Relaxed structures from a DFT study of Se on P's site at the In core of the 90° Shockley partial in InP (F-43m)

They can include metastable forms and reference structures, such as a clean host or a free molecule. Learned potentials proposed many of the starting structures, and made any amorphous part.

The defect in the dipole's cell (In288P287Se, charge +1), relaxed in r2SCAN:
576
Lattice="20.4103 -20.5032 0.021 22.9027 20.5032 -0.0398 0 0 16.707" pbc="T T T"
P 11.417 -10.669 0.021
P 21.137 -7.263 0.001
P 28.302 -7.267 0
In 8.945 -6.378 0.012
In 23.547 -6.4 -0.001
In 30.701 -6.432 0.022
P 30.78 -3.866 0.008
P 37.69 -3.929 -0.001
P 8.845 -3.82 0.007
P 23.696 -3.839 -0.006
In 3.955 -2.979 0.002
In 18.934 -2.987 -0.003
In 1.101 0.428 0.002
In 8.166 0.422 0.025
P 36.877 2.937 -0.007
P 22.078 2.991 -0.013
In 17.4 3.917 -0.012
In 24.496 3.867 -0.014
P 24.602 6.421 -0.007
P 31.884 6.36 0.038
P 17.448 6.455 0.001
In 34.307 7.25 -0.007
In 19.841 7.29 -0.007
In 27.022 7.266 -0.001
P 12.647 9.797 -0.017
P 19.843 9.838 0.002
P 27.052 9.827 -0.007
In 15.042 10.63 0.03
In 22.238 10.696 -0.011
In 29.471 10.681 0.007
P 29.436 13.244 -0.016
P 22.181 13.253 -0.016
In 17.39 14.027 -0.005
In 24.584 14.105 -0.023
In 19.635 17.494 -0.032
P 3.527 -0.441 0.064
In 31.868 3.781 0.113
P 15.004 13.177 0.087
In 14.647 0.616 0.161
In 33.182 -3.088 0.288
P 33.931 -0.617 0.902
In 12.1 0.687 1.243
P 36.004 -0.629 1.742
P 12.745 -3.717 1.929
In 12.67 -6.313 2.028
P 30.052 -0.499 2.006
In 25.394 0.446 1.99
In 40.843 0.449 2.039
P 11.428 3.041 2.009
In 6.752 3.897 2.031
In 13.786 3.964 2.026
In 9.062 7.281 2.029
In 23.22 17.512 2.048
P 22.837 20.058 2.046
P 17.622 -17.506 2.089
In 20.032 -16.647 2.094
P 19.911 -14.093 2.092
P 27.082 -14.062 2.068
In 15.029 -13.267 2.098
In 22.317 -13.241 2.09
P 15.036 -10.686 2.093
P 22.285 -10.684 2.087
P 29.448 -10.682 2.077
In 31.857 -9.898 2.087
In 10.214 -9.771 2.115
In 17.464 -9.827 2.094
In 24.684 -9.822 2.088
P 31.843 -7.361 2.092
P 17.518 -7.258 2.098
P 24.72 -7.267 2.085
P 10.227 -7.181 2.101
In 19.946 -6.407 2.092
In 27.12 -6.424 2.084
P 27.227 -3.865 2.075
P 5.211 -3.821 2.104
P 20.102 -3.845 2.095
In 36.512 -3.142 2.102
In 22.528 -2.968 2.078
In 29.622 -3.04 2.093
In 7.628 -2.924 2.12
In 15.285 -2.944 2.067
P 15.92 -0.449 2.109
P 22.952 -0.428 2.057
In 4.768 0.433 2.13
In 18.306 0.434 2.102
P 4.39 2.978 2.071
P 18.515 2.99 2.08
P 25.713 2.993 2.061
In 35.544 3.72 2.079
In 28.167 3.825 2.072
In 20.912 3.859 2.081
P 35.508 6.318 2.068
P 21.009 6.415 2.084
P 28.244 6.392 2.081
P 13.842 6.489 2.076
In 30.678 7.237 2.131
In 16.251 7.272 2.089
In 23.41 7.282 2.083
P 16.245 9.814 2.114
P 23.436 9.841 2.081
P 30.704 9.819 2.095
In 18.637 10.666 2.092
In 25.846 10.697 2.08
P 18.583 13.217 2.093
P 25.807 13.258 2.071
In 20.969 14.087 2.075
In 28.221 14.122 2.073
P 20.834 16.643 2.057
In 34.223 -6.54 2.222
P 7.227 -0.386 2.238
P 33.034 2.884 2.25
P 34.164 -4.002 2.409
In 32.353 0.416 2.652
Se 12.347 -0.439 3.83
In 28.832 0.428 4.037
In 37.081 0.427 3.991
In 11.581 -3.057 4.101
P 26.448 -0.441 4.129
P 39.56 -0.437 4.056
P 14.931 3.035 4.116
P 36.848 2.971 4.149
P 7.88 3.099 4.142
In 39.287 3.839 4.13
In 10.267 3.937 4.121
P 10.259 6.475 4.117
P 24.432 16.648 4.141
In 19.634 17.527 4.133
P 21.226 -17.518 4.181
In 23.624 -16.658 4.183
P 16.275 -14.104 4.18
P 23.505 -14.106 4.179
In 25.898 -13.251 4.173
In 18.696 -13.247 4.179
P 11.42 -10.681 4.195
P 18.676 -10.687 4.177
P 25.853 -10.7 4.174
In 28.249 -9.873 4.169
In 13.833 -9.773 4.173
In 21.09 -9.833 4.176
P 21.14 -7.273 4.174
P 28.247 -7.332 4.174
P 13.859 -7.183 4.152
In 30.659 -6.594 4.186
In 16.313 -6.374 4.182
In 23.546 -6.404 4.171
In 9.013 -6.272 4.194
P 30.64 -4.07 4.165
P 37.701 -3.904 4.204
P 16.439 -3.806 4.19
P 23.687 -3.848 4.165
P 9.018 -3.655 4.199
In 3.931 -2.991 4.184
In 18.911 -2.966 4.177
In 26.093 -2.987 4.161
P 3.534 -0.448 4.175
P 19.366 -0.432 4.235
In 1.128 0.435 4.151
In 21.801 0.439 4.175
In 14.865 0.494 4.192
P 29.359 2.947 4.183
P 22.092 2.989 4.164
In 17.34 3.858 4.161
In 24.511 3.858 4.154
P 17.414 6.408 4.179
P 24.617 6.42 4.164
P 31.88 6.351 4.243
In 34.31 7.234 4.163
In 12.653 7.293 4.167
In 19.813 7.26 4.172
In 27.036 7.279 4.166
P 12.64 9.829 4.173
P 19.829 9.812 4.176
P 27.076 9.847 4.164
In 15.049 10.616 4.211
In 22.225 10.68 4.17
In 29.497 10.722 4.175
P 22.172 13.237 4.163
P 29.494 13.305 4.159
In 17.391 14.044 4.188
In 24.573 14.093 4.157
In 31.852 3.772 4.333
P 15.024 13.154 4.264
In 8.322 0.58 4.36
In 32.926 -3.126 4.489
P 32.253 -0.636 5.128
In 10.752 0.606 5.73
P 30.175 -0.633 5.949
P 36.12 -0.502 6.136
In 40.814 0.434 6.146
In 29.583 -3.127 6.238
In 25.365 0.461 6.245
P 11.447 3.033 6.178
In 20.9 3.845 6.249
In 13.834 3.874 6.244
In 28.133 3.855 6.244
P 13.835 6.423 6.24
In 9.066 7.274 6.219
P 25.798 13.241 6.244
In 20.969 14.095 6.248
In 28.21 14.1 6.245
P 20.83 16.653 6.225
In 23.217 17.523 6.227
P 22.845 20.073 6.193
P 17.598 -17.517 6.261
In 20.016 -16.66 6.267
P 19.9 -14.103 6.27
P 27.083 -14.07 6.272
In 22.309 -13.251 6.268
In 15.071 -13.223 6.268
P 15.052 -10.656 6.256
P 22.276 -10.693 6.267
P 29.449 -10.684 6.259
In 31.852 -9.877 6.288
In 10.216 -9.775 6.283
In 17.48 -9.816 6.264
In 24.675 -9.831 6.259
P 17.53 -7.255 6.257
P 24.706 -7.277 6.262
P 31.842 -7.338 6.299
P 10.227 -7.185 6.281
In 27.108 -6.452 6.264
In 19.956 -6.406 6.26
In 12.669 -6.317 6.269
P 27.19 -3.898 6.261
P 5.19 -3.849 6.265
P 20.108 -3.85 6.255
P 12.739 -3.718 6.284
In 22.533 -2.977 6.257
In 36.504 -3.05 6.276
In 7.594 -2.926 6.285
In 15.256 -2.914 6.29
P 6.993 -0.433 6.317
P 22.958 -0.439 6.26
In 4.617 0.426 6.297
In 18.138 0.438 6.314
P 4.381 2.982 6.257
P 18.49 2.983 6.255
P 25.694 3.004 6.253
In 35.637 3.844 6.279
In 6.753 3.885 6.26
P 21.003 6.404 6.258
P 28.234 6.414 6.262
P 35.556 6.404 6.254
In 16.233 7.252 6.273
In 23.407 7.269 6.251
In 30.664 7.264 6.307
P 16.24 9.799 6.297
P 23.433 9.828 6.255
P 30.7 9.838 6.271
In 18.634 10.651 6.266
In 25.843 10.681 6.253
P 18.591 13.201 6.266
In 34.234 -6.53 6.368
P 15.659 -0.373 6.421
P 33.219 2.94 6.431
P 34.188 -3.987 6.486
In 33.843 0.464 6.823
P 10.562 -0.454 8.076
In 29.133 0.435 8.191
In 37.358 0.404 8.169
In 25.893 -13.203 8.345
P 25.872 -10.655 8.348
In 28.276 -9.823 8.345
P 13.894 -7.231 8.331
In 16.335 -6.395 8.348
P 16.48 -3.838 8.341
P 23.696 -3.839 8.348
In 18.931 -2.987 8.348
In 26.103 -2.961 8.342
In 11.259 -2.923 8.282
P 19.371 -0.454 8.345
P 39.743 -0.454 8.279
P 26.647 -0.434 8.258
In 21.776 0.443 8.327
P 36.877 2.936 8.346
P 7.937 2.983 8.325
P 22.077 2.991 8.342
P 29.394 2.976 8.311
P 15.014 3.11 8.342
In 10.296 3.895 8.281
In 24.494 3.867 8.339
In 39.29 3.854 8.324
P 10.256 6.439 8.299
P 24.601 6.421 8.347
In 34.307 7.249 8.347
In 12.655 7.255 8.329
In 19.837 7.287 8.349
P 12.647 9.794 8.339
P 27.052 9.826 8.348
In 22.237 10.695 8.344
P 29.435 13.243 8.34
P 22.18 13.252 8.338
In 17.389 14.026 8.349
In 24.583 14.104 8.333
P 24.448 16.66 8.315
In 19.635 17.494 8.322
P 21.216 -17.521 8.356
In 23.611 -16.657 8.361
P 16.279 -14.09 8.361
P 23.509 -14.099 8.356
In 18.699 -13.238 8.36
P 11.417 -10.669 8.377
P 18.674 -10.676 8.357
In 13.842 -9.804 8.352
In 21.09 -9.824 8.355
P 21.137 -7.263 8.355
P 28.302 -7.268 8.353
In 8.944 -6.378 8.373
In 23.547 -6.4 8.352
In 30.701 -6.432 8.375
P 30.78 -3.866 8.362
P 37.69 -3.929 8.352
P 8.843 -3.821 8.374
In 3.954 -2.98 8.363
P 3.529 -0.442 8.417
In 1.102 0.428 8.354
In 8.167 0.41 8.403
In 17.39 3.909 8.351
P 17.445 6.449 8.358
P 31.884 6.36 8.393
In 27.021 7.265 8.353
P 19.842 9.836 8.356
In 15.041 10.629 8.386
In 29.47 10.68 8.362
P 15.004 13.176 8.441
In 31.868 3.78 8.466
In 33.182 -3.088 8.642
In 14.541 0.605 8.558
P 33.931 -0.617 9.255
In 12.058 0.601 9.834
P 36.004 -0.629 10.095
P 12.754 -3.724 10.287
In 25.395 0.446 10.341
P 17.622 -17.505 10.442
In 20.032 -16.647 10.447
P 19.911 -14.093 10.445
P 27.081 -14.059 10.418
In 22.318 -13.24 10.443
P 15.036 -10.686 10.447
P 22.285 -10.684 10.44
P 29.448 -10.683 10.429
In 31.856 -9.898 10.441
In 17.463 -9.824 10.447
In 24.684 -9.823 10.44
P 31.842 -7.361 10.446
P 24.72 -7.267 10.438
In 19.945 -6.406 10.444
In 27.119 -6.424 10.437
In 12.669 -6.304 10.387
P 27.226 -3.865 10.428
P 20.099 -3.845 10.447
In 22.525 -2.968 10.431
In 29.622 -3.04 10.446
In 15.281 -2.926 10.411
P 30.052 -0.499 10.359
P 22.954 -0.429 10.407
In 40.843 0.449 10.392
P 4.39 2.979 10.423
P 11.429 3.042 10.372
P 18.515 2.985 10.436
P 25.713 2.993 10.414
In 35.544 3.72 10.433
In 28.167 3.825 10.425
In 6.751 3.899 10.385
In 13.79 3.95 10.402
In 20.908 3.858 10.436
P 35.508 6.318 10.422
P 21.008 6.413 10.438
P 28.245 6.392 10.435
P 13.843 6.48 10.435
In 9.064 7.28 10.382
In 16.248 7.268 10.447
In 23.408 7.282 10.437
P 23.436 9.84 10.435
P 30.705 9.82 10.45
In 18.636 10.664 10.446
In 25.846 10.697 10.435
P 18.583 13.216 10.447
P 25.808 13.259 10.425
In 20.968 14.087 10.429
In 28.223 14.124 10.432
P 20.833 16.642 10.411
In 23.219 17.511 10.403
P 22.837 20.058 10.398
In 15.03 -13.267 10.451
In 10.214 -9.767 10.47
P 17.516 -7.256 10.45
P 10.229 -7.179 10.457
P 5.216 -3.819 10.461
In 36.512 -3.142 10.455
In 7.636 -2.92 10.5
P 15.913 -0.44 10.463
In 4.767 0.433 10.485
In 18.287 0.43 10.458
In 30.678 7.238 10.486
P 16.245 9.811 10.468
In 34.223 -6.539 10.576
P 7.22 -0.382 10.61
P 33.035 2.884 10.604
P 34.164 -4.001 10.763
In 32.353 0.416 11.005
P 12.332 -0.426 12.212
In 37.082 0.428 12.345
In 11.638 -2.888 12.443
P 39.561 -0.437 12.409
In 28.832 0.428 12.391
P 21.225 -17.518 12.534
In 23.624 -16.658 12.536
P 16.275 -14.103 12.533
P 23.505 -14.105 12.532
In 18.696 -13.246 12.532
In 25.898 -13.25 12.524
P 11.421 -10.681 12.548
P 18.676 -10.685 12.53
P 25.853 -10.699 12.526
In 28.249 -9.873 12.52
In 13.833 -9.771 12.526
In 21.09 -9.832 12.529
P 21.139 -7.272 12.527
P 28.247 -7.332 12.526
P 13.861 -7.185 12.505
In 30.658 -6.593 12.539
In 16.311 -6.368 12.534
In 23.545 -6.404 12.524
In 9.026 -6.241 12.547
P 30.64 -4.069 12.519
P 16.433 -3.803 12.54
P 23.685 -3.848 12.519
In 3.93 -2.991 12.538
In 18.903 -2.967 12.53
In 26.091 -2.987 12.514
P 3.529 -0.449 12.528
P 26.448 -0.441 12.482
In 1.125 0.435 12.504
In 14.725 0.407 12.538
In 21.805 0.439 12.525
P 29.359 2.947 12.536
P 14.93 2.976 12.47
P 22.095 2.989 12.516
P 36.849 2.971 12.502
P 7.875 3.11 12.495
In 17.32 3.837 12.514
In 39.288 3.84 12.483
In 10.265 3.943 12.47
In 24.512 3.859 12.507
P 17.411 6.393 12.532
P 24.619 6.421 12.517
P 10.257 6.482 12.473
In 34.31 7.234 12.517
In 12.653 7.294 12.521
In 19.807 7.253 12.525
In 27.038 7.281 12.519
P 12.64 9.831 12.527
P 19.828 9.808 12.53
P 27.08 9.85 12.518
In 22.223 10.678 12.524
In 29.501 10.731 12.528
P 22.172 13.235 12.517
P 29.507 13.313 12.512
In 17.392 14.045 12.541
In 24.572 14.093 12.511
P 24.432 16.648 12.495
In 19.634 17.527 12.486
P 37.7 -3.903 12.557
P 9.063 -3.632 12.553
P 19.376 -0.436 12.579
P 31.88 6.351 12.597
In 15.05 10.617 12.564
P 15.024 13.155 12.617
In 8.341 0.593 12.729
In 31.852 3.772 12.686
In 32.925 -3.125 12.842
P 32.253 -0.636 13.482
In 10.832 0.588 13.977
P 30.174 -0.633 14.302
P 36.121 -0.502 14.49
In 40.814 0.434 14.5
P 11.434 3.03 14.533
P 22.844 20.073 14.547
P 17.598 -17.516 14.615
In 20.016 -16.66 14.62
P 19.901 -14.102 14.623
P 27.08 -14.064 14.627
In 22.309 -13.25 14.621
In 15.072 -13.222 14.622
P 15.052 -10.654 14.611
P 22.276 -10.692 14.62
P 29.448 -10.679 14.613
In 31.851 -9.874 14.639
In 10.216 -9.771 14.634
In 17.479 -9.814 14.617
In 24.675 -9.831 14.613
P 17.529 -7.253 14.61
P 24.706 -7.277 14.616
P 10.23 -7.183 14.63
In 27.108 -6.452 14.618
In 19.954 -6.405 14.614
In 12.669 -6.306 14.615
P 27.19 -3.898 14.614
P 5.196 -3.846 14.615
P 20.105 -3.849 14.608
P 12.743 -3.719 14.624
In 29.582 -3.127 14.592
In 22.531 -2.977 14.61
In 36.504 -3.049 14.629
In 7.604 -2.921 14.612
In 15.251 -2.921 14.65
P 22.959 -0.439 14.614
In 4.613 0.427 14.648
In 18.151 0.437 14.65
In 25.365 0.461 14.599
P 4.378 2.984 14.61
P 18.495 2.982 14.604
P 25.694 3.004 14.606
In 20.902 3.845 14.599
In 35.638 3.844 14.632
In 6.748 3.892 14.608
In 13.82 3.864 14.564
In 28.133 3.856 14.598
P 13.836 6.417 14.59
P 21.004 6.404 14.61
P 28.235 6.415 14.615
P 35.557 6.404 14.608
In 9.063 7.28 14.571
In 16.232 7.25 14.62
In 23.408 7.269 14.604
P 16.241 9.797 14.649
P 23.434 9.829 14.608
P 30.701 9.839 14.623
In 18.634 10.65 14.618
In 25.845 10.682 14.605
P 18.591 13.2 14.619
P 25.8 13.242 14.596
In 20.969 14.095 14.601
In 28.213 14.103 14.592
P 20.829 16.653 14.578
In 23.216 17.523 14.58
P 31.842 -7.335 14.652
In 34.234 -6.529 14.72
P 6.983 -0.433 14.664
P 15.693 -0.387 14.746
In 30.665 7.265 14.66
P 34.188 -3.986 14.839
P 33.219 2.94 14.785
In 33.843 0.464 15.176
P 10.54 -0.459 16.348
In 29.132 0.435 16.545
In 37.358 0.404 16.523
In 11.259 -2.919 16.603
P 39.743 -0.453 16.633
P 26.646 -0.434 16.613
In 10.288 3.908 16.621
P 21.215 -17.52 16.711
In 23.611 -16.656 16.714
P 16.279 -14.09 16.715
P 23.509 -14.098 16.71
In 18.7 -13.238 16.714
In 25.892 -13.202 16.701
P 18.674 -10.676 16.71
P 25.872 -10.654 16.703
In 13.842 -9.803 16.707
In 21.09 -9.824 16.708
In 28.276 -9.821 16.699
P 13.894 -7.229 16.681
In 16.336 -6.398 16.704
P 16.482 -3.84 16.701
In 26.103 -2.961 16.695
P 19.373 -0.453 16.695
In 21.779 0.444 16.682
P 7.932 2.99 16.675
P 29.394 2.976 16.664
P 15.019 3.131 16.679
In 39.29 3.854 16.678
P 10.255 6.448 16.653
In 12.656 7.259 16.673
P 24.449 16.661 16.667
